{"compound": "Sn impurity in strained Ge(001) under Cl (ε = −4%, Δμ_Cl = −0.2 eV)", "method": "DFT (r2SCAN)", "chemical potential Δμ at clearing [eV]": -0.785, "mean surface stress τ [N/m]": 0.237, "chemical-potential margin to the nearest phase boundary [eV]": 0.54, "E_seg [eV]": -0.377}
{"compound": "B impurity in strained Si(001) under As (ε = +3%, Δμ_As = −0.31 eV)", "method": "DFT (r2SCAN)", "chemical potential Δμ at clearing [eV]": -0.896, "mean surface stress τ [N/m]": 2.00, "chemical-potential margin to the nearest phase boundary [eV]": 0.52, "E_seg [eV]": -0.156}